DFT results

Formula	System	Method	Remark	Result	experiment
As4S3Se3	atomically thin sheet, -1% biaxial strain in its plane	PBE+D3	doubtful	ionization potential 5.1 eV	-
beta-manganese monoboride	-	MS2	-	magnetic moment 0.9 μB/atom	saturation moment per atom = 0.96 μB (0 K)